[PET-OMAD-S (machine-learned potential)] orthorhombic Ge₂SiN₄ (Imma, no. 74): average lattice thermal conductivity at 300 K = 56.72 W m-1 K-1, directionally averaged lattice thermal conductivity at 300 K without isotope scattering = 61.47 W m-1 K-1